crystal	case	functional	remark	result
methylated amorphous SiO2 with 2.8 Si-CH3/nm² and 1.4 OH/nm² (model of SiOCH)	1,3-diisopropylimidazol-2-ylidene adsorbed, surface cell area 1.45 nm²	transition-state theory on ωB97M-V//r²SCAN+rVV10	not checked against measurements; one patch of a glass that a learned potential made; the slab may have a lower form	Arrhenius activation energy of molecular desorption at 250 °C 0.82 eV; decadic logarithm of the molecular desorption rate constant in s⁻¹ at 150 °C 8.8; decadic logarithm of the molecular desorption rate constant in s⁻¹ at 250 °C 10.7; decadic logarithm of the molecular desorption rate constant in s⁻¹ at 350 °C 12.0; decadic logarithm of the molecular desorption rate constant in s⁻¹ at 450 °C 12.8
clean tungsten (110) surface	Hf(NO3)4 adsorbed on a full inhibitor layer of aniline (bound by aniline → C6H6N* + ½ H2; 2.0 per nm²), less one molecule per cell,, surface cell area 1.48 nm²	transition-state theory on rev-vdW-DF2//r²SCAN+rVV10	not checked against measurements; the adsorbed precursor is ionized, so this holds only at about one per cell; with estimated vibrations	Arrhenius activation energy of molecular desorption at 250 °C 0.67 eV; decadic logarithm of the molecular desorption rate constant in s⁻¹ at 150 °C 9.7; decadic logarithm of the molecular desorption rate constant in s⁻¹ at 250 °C 11.2; decadic logarithm of the molecular desorption rate constant in s⁻¹ at 350 °C 12.2
a-Si3N4 with an areal density of 4.3 per nm² for NH2 and 4.3 per nm² for NH	tricarbonyl(1,3-cyclohexadiene)ruthenium adsorbed, surface cell area 1.16 nm²	transition-state theory on HSE06-D3(BJ)//r²SCAN+rVV10	not checked against measurements; one patch of a glass that a learned potential made; the slab has a lower form	Arrhenius activation energy of molecular desorption at 250 °C 0.79 eV; decadic logarithm of the molecular desorption rate constant in s⁻¹ at 150 °C 8.3; decadic logarithm of the molecular desorption rate constant in s⁻¹ at 250 °C 10.1; decadic logarithm of the molecular desorption rate constant in s⁻¹ at 350 °C 11.3; decadic logarithm of the molecular desorption rate constant in s⁻¹ at 450 °C 12.2
clean copper (111) surface	RuO4 adsorbed on a full inhibitor layer of butanethiol (bound by BuSH → C4H9S* + ½ H2; 6.1 per nm²), surface cell area 1.48 nm²	transition-state theory on r²SCAN+rVV10	not checked against measurements; the adsorbed precursor is ionized, so this holds only at about one per cell; with estimated vibrations	Arrhenius activation energy of molecular desorption at 250 °C 0.79 eV; log₁₀ of the Arrhenius prefactor for desorption of the intact molecule, in s⁻¹, at 250 °C 15.4; decadic logarithm of the molecular desorption rate constant in s⁻¹ at 150 °C 6.0; decadic logarithm of the molecular desorption rate constant in s⁻¹ at 250 °C 7.8; decadic logarithm of the molecular desorption rate constant in s⁻¹ at 350 °C 9.0
clean molybdenum (110) surface	MoCl5 adsorbed on a full inhibitor layer of butyl(dimethylamino)dimethylsilane (bound by SiMe2(nBu)(NMe2) → SiC8H20N* + ½ H2; 2.0 per nm²), surface cell area 1.54 nm²	transition-state theory on rev-vdW-DF2//r²SCAN+rVV10	not checked against measurements; the adsorbed precursor is ionized, so this holds only at about one per cell; with estimated vibrations	Arrhenius activation energy of molecular desorption at 400 °C 1.91 eV; decadic logarithm of the molecular desorption rate constant in s⁻¹ at 250 °C -1.6; decadic logarithm of the molecular desorption rate constant in s⁻¹ at 400 °C 2.5; decadic logarithm of the molecular desorption rate constant in s⁻¹ at 550 °C 5.1
amorphous Al2O3 with 7.2 OH per nm²	MoCl5 adsorbed on a full inhibitor layer of (dimethylamino)trimethylsilane (bound by SiMe3(NMe2) + H* → SiC3H9* + C2H7N; 2.7 per nm²), less one molecule per cell,, 1.11 nm² cell	transition-state theory on r²SCAN+rVV10	not checked against measurements; one patch of a glass that a learned potential made; the slab has a lower form; with estimated vibrations	Arrhenius activation energy of molecular desorption at 400 °C 1.45 eV; log₁₀ of the Arrhenius prefactor for desorption of the intact molecule, in s⁻¹, at 400 °C 17.1; decadic logarithm of the molecular desorption rate constant in s⁻¹ at 250 °C 3.1; decadic logarithm of the molecular desorption rate constant in s⁻¹ at 400 °C 6.3; decadic logarithm of the molecular desorption rate constant in s⁻¹ at 550 °C 8.2
bare Ru(0001)	(1-ethyl-1,4-cyclohexadiene)(ethylbenzene)ruthenium adsorbed on a full inhibitor layer of trimethoxy(propyl)silane (bound by Si(nPr)(OMe)3 → SiC6H15O3* + ½ H2; 1.9 per nm²), 1.57 nm² cell	transition-state theory on r²SCAN+rVV10	not checked against measurements; with estimated vibrations	Arrhenius activation energy of molecular desorption at 250 °C 0.74 eV; log₁₀ of the Arrhenius prefactor for desorption of the intact molecule, in s⁻¹, at 250 °C 19.1; decadic logarithm of the molecular desorption rate constant in s⁻¹ at 150 °C 10.2; decadic logarithm of the molecular desorption rate constant in s⁻¹ at 250 °C 11.9; decadic logarithm of the molecular desorption rate constant in s⁻¹ at 350 °C 13.1
chlorinated monoclinic HfO2(-111), with 2.3 terminal Cl and 6.9 bridging Cl per nm²	bis(cyclopentadienyl)ruthenium adsorbed, 1.31 nm² cell	transition-state theory on optB88-vdW//r²SCAN+rVV10	not checked against measurements; includes the strain of a crowded layer	Arrhenius activation energy of molecular desorption at 250 °C 0.49 eV; decadic logarithm of the molecular desorption rate constant in s⁻¹ at 150 °C 10.2; decadic logarithm of the molecular desorption rate constant in s⁻¹ at 250 °C 11.3; decadic logarithm of the molecular desorption rate constant in s⁻¹ at 350 °C 12.1; decadic logarithm of the molecular desorption rate constant in s⁻¹ at 450 °C 12.6